Calculated properties

- Rh7Ni2 in P-31m, trigonal: DFT-r2SCAN polycrystalline transverse sound velocity 3.386 km s⁻¹, Debye characteristic temperature from elastic data 474.8 K
- Mn4Co5 in I4/mmm, tetragonal: DFT-PBEsol polycrystalline transverse sound velocity 3.313 km s⁻¹, Debye characteristic temperature from elastic data 492.2 K
- Zn8SeTe7 in Pmm2: DFT-r2SCAN polycrystalline transverse sound velocity 2.145 km s⁻¹, Debye characteristic temperature from elastic data 235.0 K
- Y2S2Se in C2: MACE-MPA-0+D3(BJ) (machine-learned potential) polycrystalline transverse sound velocity 2.550 km s⁻¹, Debye characteristic temperature from elastic data 283.4 K
- Al6P3AsSb2 in P3m1, trigonal: DFT-r2SCAN polycrystalline transverse sound velocity 3.564 km s⁻¹, Debye characteristic temperature from elastic data 410.4 K
- Cr3AlN2 in P63/mmc, hexagonal, keeping the Ti3AlN2 lattice: DFT-r2SCAN polycrystalline transverse sound velocity 4.591 km s⁻¹, Debye characteristic temperature from elastic data 652.9 K
- Al4Si2SeS in Aem2, orthorhombic: PET-OMAD-S (machine-learned potential) polycrystalline transverse sound velocity 3.421 km s⁻¹, Debye characteristic temperature from elastic data 402.9 K
- Au2Al2SeS3 in C2, monoclinic: DFT-r2SCAN polycrystalline transverse sound velocity 1.737 km s⁻¹, Debye characteristic temperature from elastic data 206.3 K
- Mg2SnSiN4 in Ama2: PET-OMat-S (machine-learned potential) polycrystalline transverse sound velocity 4.270 km s⁻¹, Debye characteristic temperature from elastic data 608.4 K
- Cd3Be2S5 in Imm2, orthorhombic: DFT-r2SCAN polycrystalline transverse sound velocity 2.611 km s⁻¹, Debye characteristic temperature from elastic data 318.8 K
- Al7PSb6 in I-4m2, tetragonal: DFT-PBEsol polycrystalline transverse sound velocity 2.734 km s⁻¹, Debye characteristic temperature from elastic data 298.9 K
- Pt3AgAu in P1, triclinic: EAM (force field) polycrystalline transverse sound velocity 1.552 km s⁻¹, Debye characteristic temperature from elastic data 209.5 K